First-principles data

GGA-PBE predicts that fcc cobalt metal has a magnetization M of 1.62 μ_B/atom. When Co (Fm-3m) is measured, the saturation moment per atom is 1.7 μB (close-packed cubic). DFT-LDA gives a (111) surface slab of Fe3Ga (approximately 8 Å thick) a magnetization M of 1.77 μ_B/atom. r²SCAN+rVV10 gives Mn2P2As3BrCl2 (Cm, no. 8) a magnetization M of 0.89 μ_B/atom. GGA-PBEsol predicts that Mn2CoNiP2 (P21/m) has a magnetization M of 0.84 μ_B/atom. DFT-LDA predicts that a nanosheet of vanadium trichloride (VCl3) (R-3, no. 148) (1L) has a magnetization M of 0.50 μ_B/atom. GGA-PBEsol gives V2TaNbO8 (C222, no. 21) a magnetization M of 0.31 μ_B/atom. GGA-PBEsol predicts that the (110) surface of L10 NiFe (P4/mmm) (10.5 Å film) has a magnetization M of 1.68 μ_B/atom. r²SCAN predicts that K2NiF4-type Sr2MnO4(001) surface (film thickness 18.8 Å) (remark: not the ground state) has a magnetization M of 0.43 μ_B/atom. GGA-PBEsol gives delafossite PdCoO2(11-20) surface (film thickness 4.2 Å) a magnetization M of 0.33 μ_B/atom. GGA-PBEsol gives MnZn(110) surface (Pm-3m, no. 221) (film thickness 10.4 Å) a magnetization M of 1.56 μ_B/atom. GGA-PBEsol gives rutile molybdenum(IV) oxide (P42/mnm, no. 136) a magnetization M of 0.65 μ_B/atom. GGA-PBE gives hexagonal MnNiGe(11-20) surface (film thickness 6.1 Å) a magnetization M of 1.09 μ_B/atom.